DFT results

DFT (PBEsol) run on CGe11Si2 [R3m] finished: volume = 21 Å³/atom